DFT results

Calculations on YAg₃Te₃ in R3m with r2SCAN+rVV10 yield a V/N of 29 Å^3/atom.
Calculations on Mg₂Zr₃N₅ in I4/mmm with r2SCAN+rVV10 yield a V/N of 11 Å^3/atom.
With HSE06+D3, we obtain for SrSnP2 in I-42d a V/N of 26 Å^3/atom.
Calculations on Cs₆K₄Pd₃Pt₂C₁₀ in P1 with r2SCAN yield a V/N of 27 Å^3/atom.